formula  symmetry  system  theory  result
hexagonal Ca10V3O24P3F2  P-6, hexagonal  (0001) face, terminated by a half-occupied layer of Ca, with 3 O and Ca3V3O6F beneath, from the bulk band edges  HSE06  electron affinity (EA) 1.86 eV
Ba8Rh2Au3  C2/m  neutral Rh vacancy, Rh-rich  r²SCAN  ΔE_f 0.20 eV